Simulation summary

ZnSnAs2 (R3m) by r²SCAN+rVV10 => formation energy from the elements -0.2 eV/atom [experiment: ZnSnAs2 (I-42d): formation enthalpy = -58.6 kJ/mol]
CoMnTe₂ (P4̄m2) by r²SCAN+rVV10 => formation energy from the elements -0.2 eV/atom
Yb2MoN4 (P21/c) by DFT (r2SCAN) => formation energy from the elements -1.1 eV/atom
ordered CaGe₀.₅Si₀.₅O₃ (P2₁/c) by DFT (r2SCAN) => formation energy from the elements -2.8 eV/atom